the Co-Ni-Cu compound CoNi₆Cu (P4/mmm, no. 123) (+0.8% axial strain in the [001] direction) was studied in PBEsol, where its calculated E_g equals 0.00 eV. Within HSE06@PBE, AlIn₇P₇As (Pm, no. 6) is found to have a calculated E_g of 1.33 eV. Ga2AlBAs4 (Cm) was studied in PBEsol, where its calculated E_g equals 0.48 eV. Within HSE06@PBE, lanthanum yttrium lutetium oxide (La₂YLuO₆) (Pm, no. 6) (-3.6% axial strain in the [010] direction) is found to have a calculated E_g of 5.79 eV. Within PBEsol, indium gallium nitride (In₂GaN₃) (Cm, no. 8) (under biaxial strain of -1.5% in the (010) plane) is found to have a calculated E_g of 0.29 eV. Within PBE0, GaF3 (R-3c) is found to have a calculated E_g of 7.82 eV. Experimentally, it has a band gap of 9.8 eV. Within LAK, hafnium zirconium germanide (HfZrGe₂) (P4/mmm, no. 123) is found to have a calculated E_g of 0.00 eV. Within HSE06@PBE, cesium bismuth fluoride (CsBiF₄) (R3̄m, no. 166) is found to have a calculated E_g of 6.10 eV. Cd3In2SiO8 (Cm) was studied in HSE06@PBE, where its calculated E_g equals 1.56 eV. lanthanum yttrium tantalum oxide (LaYTa₂O₈) (P2, no. 3) (under +3% shear between [010] and [100]) was studied in HSE06@PBE, where its calculated E_g equals 5.86 eV. Within LDA (VWN), zirconium tantalum carbide (ZrTa₂C₃) (P3̄m1, no. 164) (under biaxial strain of +3.6% in the (0001) plane) is found to have a calculated E_g of 0.00 eV. LaBiScAlO6 (P4/n) was studied in PBE, where its calculated E_g equals 2.58 eV. MoWSSe₃ (P3m1, no. 156) was studied in r²SCAN, where its calculated E_g equals 0.85 eV. cubic hafnia (Fm3̄m, no. 225) was studied in GW (G0W0@PBE), where its calculated E_g equals 5.08 eV. Experiment gives HfO2 (monoclinic, P21/c) a band gap of 5.7 eV. the Mg-W compound MgW (Cmmm, no. 65) (under biaxial strain of -0.75% in the (001) plane) was studied in SCAN, where its calculated E_g equals 0.00 eV. Within HSE06@PBE, PbH₂GeO₄ (I4̄2d, no. 122) (under an applied pressure of 6 GPa) is found to have a calculated E_g of 5.16 eV. magnesium manganese germanide (MgMnGe) (P4/nmm, no. 129) (uniaxial [001] strain of -2.25%, laterally clamped) was studied in WC, where its calculated E_g equals 0.00 eV. Within HSE06@PBE, Ba6GeN2Te (P-6m2) (-0.5% biaxial strain in the (0001) plane) (remark: doubtful: the step to a band edge, which was taken from another method's bands, may not hold here) is found to have a calculated E_g of 0.63 eV. Within HSE06@PBE, Ba₂AlTaO₆ (barium aluminum tantalate) (P4/mmm, no. 123) (under +5.4% shear between [100] and [001]) is found to have a calculated E_g of 2.79 eV. Within vdW-DF2, CaLa2S4 (I-42d) (-1% biaxial strain in the (001) plane) is found to have a calculated E_g of 2.01 eV. In the lab, unstrained CaLa2S4 (Th3P4 type, I-43d) shows a band gap of 2.7 eV (powder). Y2BiNbO7 (Imma) was studied in HSE06, where its calculated E_g equals 3.09 eV. Within LDA, MoO₃ (molybdenum(VI) oxide) (Cmcm, no. 63) (under biaxial strain of -0.8% in the (010) plane) is found to have a calculated E_g of 0.00 eV. Experiment gives unstrained MoO3 (Pnma) an optical gap of 3.1 eV (commercial sample, approximate, optical absorption edge). Within LDA, cesium rubidium lutetium selenide (CsRbLu₂Se₄) (P1̄, no. 2) (atomic ordering with C2/m symmetry) is found to have a calculated E_g of 1.74 eV. Within PBE, monoclinic sodium carbonate (under biaxial strain of +2% in the (010) plane) is found to have a calculated E_g of 3.73 eV.